DFT results

WC gives the neutral Sr self-interstitial (Srᵢ) in triclinic SrZn₃Ga₉ (P1̄, no. 2) (26-atom supercell, referenced to the pure elements) (remark: doubtful: it includes the strain energy of another functional's geometry) a defect formation energy of 0.19 eV. rev-vdW-DF2 predicts that a neutral Cu vacancy (V_Cu) in orthorhombic WMo₃Cu₂Al₁₀ (Cmmm, no. 65) (32-atom supercell, referenced to the pure elements) (remark: doubtful: it includes the strain energy of another functional's geometry) has a defect formation energy of 1.33 eV. PET-OMat-S (machine-learned potential) gives a neutral N interstitial (Nᵢ) in tetragonal RuCo₂NiAl₄ (P4/mmm, no. 123) (32-atom supercell, referenced to the pure elements) a defect formation energy of 1.37 eV. DFT-r2SCAN predicts that a neutral P vacancy (V_P) (site 3 of 5) in trigonal In₆P₅Sb (P3m1, no. 156) (36-atom supercell, referenced to the pure elements) has a defect formation energy of 2.57 eV. BLYP gives the neutral In self-interstitial (Inᵢ) in orthorhombic SrLa₅In₆ (Immm, no. 71) (24-atom supercell, referenced to the pure elements) (remark: doubtful: it includes the strain energy of another functional's geometry) a defect formation energy of 2.16 eV. DFT-PBEsol gives a neutral Ge vacancy (next to 1 Si and 3 Sn) in Sn4SiGe3 (Pm) (32-atom cell, from the pure elements) (remark: doubtful: a label or description may not fit the structure that was computed) a defect formation energy of 0.38 eV. WC predicts that a neutral Se interstitial in MgZn5Se2Te4 (P3m1) (36-atom cell, from the pure elements) (remark: doubtful: it includes the strain energy of another functional's geometry) has a defect formation energy of 0.99 eV. r²SCAN+rVV10 gives a neutral H interstitial in r-BN (R3m) (50-atom cell, B-rich) a defect formation energy of 3.42 eV.